DFT (PBEsol) run on AlGaB (P-3m1, No. 164) finished: logarithmically averaged phonon energy ħω_log = 13.5 meV, London penetration depth λL in the clean limit = 28 nm, superconducting coherence length in the clean limit = 268 nm, spread of SC gap Δ(k) over the FS = 59 %, λep⟨(ħω)²⟩ = 523 meV²
r2SCAN meta-GGA run on BeZrB (Pmma, No. 51) finished: logarithmically averaged phonon energy ħω_log = 34.6 meV, λep⟨(ħω)²⟩ with the r²SCAN functional = 685 meV²
r2SCAN meta-GGA run on LiPdH (P4/mmm) finished: logarithmically averaged phonon energy ħω_log = 46.9 meV, λep⟨(ħω)²⟩ with the r²SCAN functional = 1971 meV²
DFT (PBEsol) run on CuSe2 (Pa-3) finished: logarithmically averaged phonon energy ħω_log = 12.3 meV, London penetration depth λL in the clean limit = 69 nm, superconducting coherence length in the clean limit = 104 nm, spread of SC gap Δ(k) over the FS = 35 %, λep⟨(ħω)²⟩ = 148 meV²
DFT (PBEsol) run on IrLaP (I4₁md, No. 109) finished: logarithmically averaged phonon energy ħω_log = 12.0 meV, London penetration depth λL in the clean limit = 87 nm, superconducting coherence length in the clean limit = 44 nm, spread of SC gap Δ(k) over the FS = 38 %, λep⟨(ħω)²⟩ = 242 meV²
DFT (PBEsol) run on BeRu₂Si (Fm-3m, No. 225) finished: logarithmically averaged phonon energy ħω_log = 22.3 meV, London penetration depth λL in the clean limit = 29 nm, superconducting coherence length in the clean limit = 1176 nm, λep⟨(ħω)²⟩ = 301 meV²
DFT (PBEsol) run on Ir₃Mg₂Si (P6₃/mmc, No. 194) finished: logarithmically averaged phonon energy ħω_log = 8.8 meV, London penetration depth λL in the clean limit = 76 nm, superconducting coherence length in the clean limit = 22 nm, spread of SC gap Δ(k) over the FS = 67 %, λep⟨(ħω)²⟩ = 203 meV²
DFT (PBEsol) run on AgCs₂GeBr₄Cl₂ (I4/mmm, No. 139) finished: logarithmically averaged phonon energy ħω_log = 7.8 meV, London penetration depth λL in the clean limit = 107 nm, superconducting coherence length in the clean limit = 250 nm, spread of SC gap Δ(k) over the FS = 51 %, λep⟨(ħω)²⟩ = 72 meV²